Simulation summary

An O atom (of a hydroxyl; neighbours Zn at 1.97 Å (which has 4 O), Zn at 2.05 Å (4 O), In at 2.23 Å (6 O); H at 0.988 Å; 0.99 Å from the defect) at interstitial H (charge +1; as a hydroxyl; nearest metals In at 2.3 Å, Zn at 2.4 Å, Zn at 2.4 Å, Ga at 2.7 Å and In at 2.8 Å) in amorphous InGaZnO4 generated with a cooling rate of 3 K/ps was studied in r²SCAN ΔSCF (remark: a learned potential made the glass; includes a lasting rearrangement of the glass; without the cell's charged background, about 0.2 eV higher per unit of positive charge), where its EB(O 1s) − ⟨EB(O 1s, defect-free film)⟩ equals 1.22 eV.

An O atom (of a hydroxyl; neighbours Ga at 1.85 Å (which has 4 O), Ga at 2.16 Å (5 O); H at 0.985 Å; 0.99 Å from the defect) at an O vacancy holding two H (charge +2; as one H on metal and a hydroxyl; the missing O was bonded to 3 Ga; nearest metals Ga at 1.8 Å, Ga at 1.8 Å, Ga at 2.6 Å, Ga at 3.1 Å and Ga at 3.5 Å) in amorphous Ga2O3 was studied in r²SCAN ΔSCF (remark: a learned potential made the glass; without the cell's charged background, about 0.2 eV higher per unit of positive charge), where its EB(O 1s) − ⟨EB(O 1s, defect-free film)⟩ equals 1.29 eV.

An O atom (bonded to 3 Al at 1.79 to 1.90 Å; 3.4 Å from the defect's centre; 3.8 Å into the amorphous Al2O3 from the interface) at an O vacancy (charge +2; 4.4 Å into the amorphous Al2O3 from the interface) in a stack of amorphous SiO2 capped with amorphous Al2O3 was studied in HSE06 ΔSCF (remark: atoms' shifts narrowly missed their lab check; one small model of the interface; includes a wider rearrangement of the stack), where its change in the same atom's O 1s binding energy on introducing the defect equals 1.11 eV.

Within HSE06 ΔSCF, an O atom (bonded to 3 Al at 1.77 to 1.94 Å; 4.7 Å from the defect's centre; 3.6 Å into the amorphous Al2O3 from the interface) at an O vacancy with added 2 H (charge +4; 0.1 Å into the amorphous InGaZn4O7 from the interface) in a stack of amorphous InGaZn4O7 capped with amorphous Al2O3 (remark: atoms' shifts narrowly missed their lab check; one small model of the interface; includes a wider rearrangement of the stack; the passivant doesn't stay bonded at the defect; includes this model's interface dipole) is found to have a ΔBE(O 1s) vs. the interior mean of defect-free amorphous InGaZn4O7 of 1.35 eV.

Within LAK ΔSCF on r²SCAN geometries, an O atom (neighbours In at 2.10 Å (which has 5 O), In at 2.22 Å (6 O), In at 2.30 Å (5 O), In at 2.35 Å (6 O); 2.99 Å from the defect) at an O vacancy holding one H (charge +1; as H on metal; the missing O was bonded to 2 In and 1 Ga; nearest metals In at 1.8 Å, In at 2.0 Å, Ga at 2.8 Å, In at 3.6 Å and Ga at 3.7 Å) in amorphous In-Ga oxide (In:Ga = 1:1) (remark: not checked against measurements; a learned potential made the glass; includes a lasting rearrangement of the glass; without the cell's charged background, about 0.2 eV higher per unit of positive charge) is found to have an EB(O 1s) − ⟨EB(O 1s, defect-free film)⟩ of -0.20 eV.

An O atom (in C3H9O3Si; bonded to C and Si; accepting an H bond from O; one of 3 alike) of the adsorbed product of the step O-H* + SiPh(OMe)3 → O-Si(OMe)3* + C6H6 on α-cristobalite SiO2(101) with 4.9 single silanols per nm² (coverage 0.61 per nm²) was studied in PBEsol ΔSCF on r²SCAN+rVV10 geometries (remark: not checked against measurements; the product may have lower forms), where its core-level O 1s binding-energy shift (relative to O bonded to C and Si in gaseous SiPh(OMe)3) equals 0.68 eV.

An O atom (bonded to H, and to 3 Al of the surface) of intact adsorbed OH on bare (111)-oriented aluminum surface (areal coverage of 0.91 per square nanometer) was studied in PBEsol ΔSCF on r²SCAN+rVV10 geometries (remark: not checked against measurements), where its oxygen 1s core-electron binding energy shift (ΔCEBE) from O bonded to 2 H in gaseous H2O, after addition of the work function of the surface without adsorbate equals -2.66 eV.

An O atom (bonded to 2 Si at 1.64 to 1.71 Å with an angle of 134°; 2.8 Å from the defect's centre; 2.1 Å into the Si from the interface) at a regular Si-Si bond with added H (charge +1; 1.9 Å into the Si from the interface) in a stack of atomistic model 2 of SiO2 on the (001) surface of silicon was studied in PBEsol ΔSCF on HSE06 geometries (remark: atoms' shifts narrowly missed their lab check; one small model of the interface), where its change in the same atom's O 1s binding energy on introducing the defect equals 0.64 eV, its initial-state contribution to the O 1s core-level shift relative to the same atom without the defect equals 0.62 eV and its final-state component of the O 1s CLS vs. the same atom in the defect-free cell equals 0.02 eV.

Within r²SCAN ΔSCF, an O atom (of a hydroxyl; neighbours Zn at 2.10 Å (which has 4 O), In at 2.18 Å (6 O), In at 2.35 Å (5 O); H at 0.996 Å; 1.0 Å from the defect) at interstitial H (charge +1; as a hydroxyl; nearest metals Zn at 2.2 Å, Zn at 2.5 Å, In at 2.6 Å, In at 2.8 Å and In at 2.8 Å) in a-In–Ga–Zn–O with cation ratio In:Ga:Zn = 1:1:2 (remark: a learned potential made the glass; without the cell's charged background, about 0.2 eV higher per unit of positive charge) is found to have an EB(O 1s) − ⟨EB(O 1s, defect-free film)⟩ of 1.25 eV.

Within PBEsol ΔSCF on HSE06 geometries, an O atom (bonded to 1 H at 0.98 Å and 2 Al at 1.77 to 1.92 Å; bonded to the added H; 2.6 Å into the amorphous Al2O3 from the interface) at interstitial H (charge +1; 1.6 Å into the amorphous Al2O3 from the interface) in a stack of amorphous Al2O3 capped with amorphous ZrO2 (remark: atoms' shifts narrowly missed their lab check; one small model of the interface; includes this model's interface dipole) is found to have a ΔBE(O 1s) vs. the interior mean of defect-free amorphous ZrO2 of 2.60 eV, an O 1s core-level shift in the initial-state approximation, relative to the average for atoms inside the amorphous ZrO2 in the absence of the defect of 1.08 eV and an O 1s final-state shift, referenced to the mean peak position in the interior of the pristine amorphous ZrO2 of 1.52 eV.

Within PBEsol ΔSCF on HSE06 geometries, an O atom (bonded to 3 Al at 1.79 to 1.93 Å and 1 Ga at 2.14 Å; 1.0 Å into the amorphous Al2O3 from the interface) in a stack of amorphous Al2O3 on β-Ga2O3(-201) (remark: atoms' shifts narrowly missed their lab check; one small model of the interface; the glass has partly ordered; includes this model's interface dipole) is found to have an O 1s core-electron binding energy (CEBE) minus its mean inside the β-Ga2O3 of 0.24 eV, an initial-state part of the O 1s shift (relative to the mean line inside the β-Ga2O3) of -0.48 eV and a final-state (screening) part of the O 1s shift (relative to the mean line inside the β-Ga2O3) of 0.72 eV.

An O atom (of a hydroxyl; neighbours Ga at 1.83 Å (which has 4 O), In at 2.18 Å (5 O); H at 0.986 Å; 0.99 Å from the defect) at interstitial H (charge +1; as a hydroxyl; nearest metals Ga at 2.3 Å, Ga at 2.5 Å, Zn at 2.6 Å, In at 2.7 Å and Zn at 3.2 Å) in a-In–Ga–Zn–O with cation ratio In:Ga:Zn = 2:2:1 was studied in LAK ΔSCF on r²SCAN geometries (remark: a learned potential made the glass; without the cell's charged background, about 0.2 eV higher per unit of positive charge), where its EB(O 1s) − ⟨EB(O 1s, defect-free film)⟩ equals 1.59 eV.

An O atom (in C4H9O; bonded to C, and to Si of the surface) of reacted butanal (turned into C4H9O (with H from the slab, on Si)) on Si(100)-(2×1) with the dangling bond of every dimer atom saturated by one H (areal coverage of 0.85 per square nanometer) was studied in r²SCAN ΔSCF on r²SCAN+rVV10 geometries (remark: not checked against measurements; other products may be lower), where its core-level O 1s binding-energy shift (relative to O bonded to C in gaseous butanal) equals -2.02 eV, its initial-state part of the O 1s shift (relative to O bonded to C in gaseous butanal) equals 0.32 eV and its final-state (screening) part of the O 1s shift (relative to O bonded to C in gaseous butanal) equals -2.34 eV.

Within PBEsol ΔSCF on r²SCAN+rVV10 geometries, an O atom (bonded to C and Al, and to Hf of the surface) of intact adsorbed AlMe2(OiPr) on monoclinic HfO2(-111) hydroxylated to 2.3 bridged and 2.3 terminal OH groups/nm² (areal coverage of 0.76 per square nanometer) (remark: not checked against measurements) is found to have an O 1s XPS chemical shift vs. the O atom bonded to C and Al in gas-phase dimethylaluminium isopropoxide (DMAI) of -0.47 eV.

Within HSE06 ΔSCF on r²SCAN geometries, an O atom (neighbours Ga at 1.81 Å (which has 4 O), In at 2.11 Å (5 O), In at 2.34 Å (5 O); 2.06 Å from the defect) at an O vacancy (charge +2; the missing O was bonded to 1 In, 1 Ga and 1 Zn; nearest metals Zn at 1.7 Å, Ga at 2.0 Å, In at 2.3 Å, Ga at 2.6 Å and Ga at 2.8 Å) in amorphous In-Ga-Zn oxide (In:Ga:Zn = 1:3:2) (remark: not checked against measurements; a learned potential made the glass; without the cell's charged background, about 0.2 eV higher per unit of positive charge) is found to have an EB(O 1s) − ⟨EB(O 1s, defect-free film)⟩ of 0.44 eV.

An O atom (neighbours Ga at 1.84 Å (which has 4 O), Zn at 1.94 Å (3 O), In at 2.10 Å (6 O); 2.87 Å from the defect) at interstitial H (charge -1; as H on metal; nearest metals Zn at 1.6 Å, Zn at 1.7 Å, In at 2.6 Å, Ga at 2.9 Å and Zn at 3.2 Å) in amorphous In-Ga-Zn oxide (In:Ga:Zn = 2:1:1) was studied in HSE06 ΔSCF on r²SCAN geometries (remark: not checked against measurements; a learned potential made the glass; usually not the lowest form at this charge; includes a lasting rearrangement of the glass; without the cell's charged background, about 0.2 eV higher per unit of positive charge), where its EB(O 1s) − ⟨EB(O 1s, defect-free film)⟩ equals -0.17 eV.

Within HSE06 ΔSCF, an O atom (bonded to 1 H at 0.96 Å and 2 Al at 1.81 to 1.87 Å; bonded to the added H; 3.6 Å into the amorphous Al2O3 from the interface) at interstitial H (charge +1; 4.2 Å into the amorphous Al2O3 from the interface) in a stack of amorphous-Al2O3/bixbyite-In2O3(001) stack (remark: atoms' shifts narrowly missed their lab check; one small model of the interface; includes a wider rearrangement of the stack; includes this model's interface dipole) is found to have a core-level O 1s binding-energy shift (relative to the mean line inside the bixbyite In2O3 without the defect) of 3.09 eV.

An O atom (of a hydroxyl; neighbours Ga at 1.84 Å (which has 4 O), In at 2.20 Å (6 O); H at 0.967 Å; 0.97 Å from the defect) at interstitial H (charge -1; as a hydroxyl; nearest metals Ga at 2.5 Å, Zn at 2.7 Å, In at 2.7 Å, Zn at 3.1 Å and In at 3.2 Å) in a-In–Ga–Zn–O with cation ratio In:Ga:Zn = 4:1:1 was studied in r²SCAN ΔSCF (remark: a learned potential made the glass; it may ionize in a larger cell; metals trap two of the electrons, and in HSE06 such forms are almost never as stable as charge +1; without the cell's charged background, about 0.2 eV higher per unit of positive charge), where its EB(O 1s) − ⟨EB(O 1s, defect-free film)⟩ equals 1.99 eV.

An O atom (bonded to 3 Al at 1.76 to 2.03 Å; 2.7 Å from the defect's centre; 5.3 Å into the amorphous Al2O3 from the electrode's outer plane) at interstitial O (3.5 Å into the amorphous Al2O3 from the electrode's outer plane) in a stack of amorphous Al2O3 film with Mo(110) top and bottom electrodes and 6.2 × 10¹⁴ cm⁻² of extra oxygen was studied in r²SCAN ΔSCF (remark: atoms' shifts narrowly missed their lab check; one small model of the interface; the stack has a lower, rebuilt form; includes a wider rearrangement of the stack), where its change in the same atom's O 1s binding energy on introducing the defect equals -0.69 eV.

Within r²SCAN ΔSCF, an O atom (of a hydroxyl; neighbours Zn at 1.97 Å (which has 3 O), In at 2.15 Å (6 O), In at 2.35 Å (5 O); H at 1.024 Å; 1.02 Å from the defect) at an O vacancy holding two H (charge +2; as one H on metal and a hydroxyl; the missing O was bonded to 1 In, 1 Ga and 2 Zn; nearest metals Zn at 1.7 Å, Ga at 2.0 Å, Zn at 2.1 Å, In at 3.0 Å and Ga at 3.4 Å) in a-In–Ga–Zn–O with cation ratio In:Ga:Zn = 3:1:2 (remark: a learned potential made the glass; includes a lasting rearrangement of the glass; without the cell's charged background, about 0.2 eV higher per unit of positive charge) is found to have an EB(O 1s) − ⟨EB(O 1s, defect-free film)⟩ of 1.20 eV.

Within LAK ΔSCF on r²SCAN geometries, an O atom (neighbours In at 2.05 Å (which has 5 O), In at 2.09 Å (5 O), In at 2.17 Å (5 O); 2.78 Å from the defect) at an O vacancy (charge +2; the missing O was bonded to 4 In; nearest metals In at 2.1 Å, In at 2.2 Å, In at 2.9 Å, In at 3.0 Å and In at 3.9 Å) in In2O3 (amorphous) (remark: not checked against measurements; a learned potential made the glass; without the cell's charged background, about 0.2 eV higher per unit of positive charge) is found to have an EB(O 1s) − ⟨EB(O 1s, defect-free film)⟩ of 0.53 eV.

Within LAK ΔSCF on r²SCAN geometries, an O atom (neighbours Zn at 1.93 Å (which has 4 O), Zn at 1.97 Å (4 O), Zn at 1.98 Å (3 O), Zn at 2.01 Å (3 O); 1.94 Å from the defect) at an O vacancy holding one H (charge -1; as H on metal; the missing O was bonded to 1 Ga and 3 Zn; nearest metals Zn at 1.4 Å, Zn at 1.4 Å, Zn at 1.6 Å, Zn at 3.4 Å and Zn at 3.4 Å) in a-In–Ga–Zn–O with cation ratio In:Ga:Zn = 1:3:6 (remark: not checked against measurements; a learned potential made the glass; metals trap two of the electrons, and in HSE06 such forms are almost never as stable as charge +1; without the cell's charged background, about 0.2 eV higher per unit of positive charge) is found to have an EB(O 1s) − ⟨EB(O 1s, defect-free film)⟩ of -1.14 eV.

Within r²SCAN ΔSCF on r²SCAN+rVV10 geometries, an O atom (bonded to O and Al of the surface) of adsorbed atomic O on bare a-Al2O3 (areal coverage of 0.90 per square nanometer) (remark: not checked against measurements; one small patch, and a learned potential made the glass; less sure, as electrons probably drifted into a level that the hole pulls down) is found to have an EB(O 1s) − EB(O 1s of O bonded to 2 H in gas-phase H2O) of -2.59 eV and a final-state effect on the O 1s core-electron binding energy shift from O bonded to 2 H in gaseous H2O of -3.04 eV.

Within r²SCAN ΔSCF, an O atom (of a hydroxyl; neighbours Zn at 1.99 Å (which has 4 O), In at 2.19 Å (4 O), In at 2.35 Å (6 O); H at 1.010 Å; 1.01 Å from the defect) at an O vacancy holding two H (charge +2; as one H on metal and a hydroxyl; the missing O was bonded to 2 In and 1 Zn; nearest metals Zn at 1.9 Å, In at 2.0 Å, In at 2.3 Å, In at 3.2 Å and In at 3.4 Å) in In-Zn-O in the amorphous phase (In:Zn at. ratio 1:1) (remark: a learned potential made the glass; without the cell's charged background, about 0.2 eV higher per unit of positive charge) is found to have an EB(O 1s) − ⟨EB(O 1s, defect-free film)⟩ of 1.42 eV.